Q: What does ωB97X-D3(BJ) give for gaseous PtHMe3⁻ (doublet, anion of: hydridotrimethylplatinum)?
A: The largest angle subtended at Pt by C and H is 140 degrees.